Computed values

At the HSE06-D3(BJ)//r2SCAN+rVV10 level, the etch step (*Ge)(*Si)(*SiCl)SiCl + HCl(g) → (*Ge)(*SiCl)SiCl2 + *SiH (HCl breaking the Si-Si back bond; Ge in place of one of the site's Si neighbours) on (2×1)-reconstructed Si(100) surface with each dimer atom capped by a single Cl (cell area 1.18 nm²) (remark: its k-points omit Γ, so the gap may be too wide) shows a calculated initial thin-slab band gap including surface states of 1.95 eV, a vacuum-aligned HOMO level of the starting slab of -6.51 eV, a vacuum-referenced lowest unoccupied eigenvalue of the slab prior to the step of -4.56 eV, a calculated gap between the highest occupied and lowest unoccupied levels of the thin slab at the TS, including surface states of 1.95 eV and a calculated band gap of the thin slab with adsorbed products, including surface states of 2.04 eV.
At the HSE06-D3(BJ)//r2SCAN+rVV10 level, the etch step (*O)3SiF + HF(g) + MeOH(g) → (*O)2SiF2 + *OH + CH3OH(g) (HF breaking the Si-O back bond, with MeOH as the proton's relay) on α-cristobalite SiO₂(101) surface with 4.9 single silanols/nm² (cell area 1.63 nm²) shows a calculated initial thin-slab band gap including surface states of 7.75 eV, a vacuum-aligned HOMO level of the starting slab of -9.15 eV, a vacuum-referenced lowest unoccupied eigenvalue of the slab prior to the step of -1.40 eV, a calculated gap between the highest occupied and lowest unoccupied levels of the thin slab, surface states included, after the step and loss of any gaseous product of 7.57 eV, a vacuum-aligned highest occupied level of the product slab, free of gaseous products of -9.19 eV and a lowest unoccupied energy level of the slab relative to vacuum after the reaction step and removal of any gaseous product of -1.62 eV.
According to HSE06-D3(BJ)//r2SCAN+rVV10, the etch step HBr(g) → Br (on 1 Si) + H (on 1 N) (HBr splitting its H-Br bond, starting over Si and N) on clean β-Si₃N₄(101̄0) surface (cell area 1.32 nm²) has a calculated initial thin-slab band gap including surface states of 2.73 eV, a vacuum-aligned HOMO level of the starting slab of -5.69 eV, a vacuum-referenced lowest unoccupied eigenvalue of the slab prior to the step of -2.96 eV and a calculated gap between the highest occupied and lowest unoccupied levels of the thin slab at the TS, including surface states of 2.76 eV.